DFT-PBEsol run on tetragonal Pb₂NbZrO₆ in #123 finished: density of states within about 0.2 eV of the Fermi level = 0.372 states/eV per atom
PET-OMat-S (machine-learned potential) run on In2AlP2As in P3m1 finished: formation energy = -0.30 eV per atom